Computed values

[optB88-vdW on rev-vdW-DF2 geometries] unmodified molybdenum (110), ordered monolayer of the alkyne C20H38 (R-C≡CH → RCC* + ½ H2, R = octadecyl), 3.58 molecules per nm², 1 per cell (remark: this kind of calculation missed its lab check; such changes were mostly too negative; noisy by about 0.05 eV): change in work function on coating = -0.84 eV